HSE06 run on rhombohedral MgSc2Pd4Sn [No. 166] (remark: doubtful: it includes the strain energy of another functional's geometry) finished: formation enthalpy = -1.03 eV/atom
HSE06 run on tetragonal Ru2Co2CuAl5 [No. 123], neutral ruthenium on the aluminum site (next to 6 Al, 4 Cu and 4 Ru), 40 atoms per supercell, pure elements as reference (remark: doubtful: it includes the strain energy of another functional's geometry) finished: E_f = 2.32 eV
HSE06 run on Rh3Cu [R-3m], (11-20) surface, 5.3 Å film (remark: doubtful: it includes the strain energy of another functional's geometry) finished: E_surf = 2.50 J m⁻²
SOGGA11 run on TiTaSi [P31m], neutral Ta-on-Ti antisite, 27-atom cell, from the pure elements (remark: doubtful: it includes the strain energy of another functional's geometry) finished: E_f = 0.76 eV
HSE06 run on triclinic CuPtF6 [No. 2], antimony incorporated on the copper sublattice (site 1 of 2), 1/6 substitution (remark: doubtful: the k-mesh, or the interpolation on it, may be too coarse) finished: calculated highest occupied to lowest unoccupied eigenvalue gap = 0.081 eV
r2SCAN run on Ti5C4O [Immm], (010) surface, 8.5 Å film finished: average DOS within approximately ±0.2 eV of the Fermi level = 0.204 states/eV per atom
MS0 run on cubic YHfCo4 [No. 216], calcium incorporated on the yttrium sublattice, 1/4 substitution finished: average DOS within approximately ±0.4 eV of the Fermi level = 0.628 states/eV per atom, spin polarization around the Fermi energy = 2.15 %, net spin magnetisation per cell = 13.44 Bohr magnetons, highest spin magnetic moment among all atomic sites = 1.060 Bohr magnetons
r2SCAN run on tetragonal TiSiC2 [No. 115], (100) surface plane, 14.3 Å thick layer finished: E_surf = 2.11 J m⁻²